Computed values

DFT-HSE06 gives VMo2TaSe8 (space group P3m1) (+1.5% uniaxial strain along [11-20], other dimensions held) a largest single-site spin moment (m$_{max}$) of 1.325 Bohr magnetons.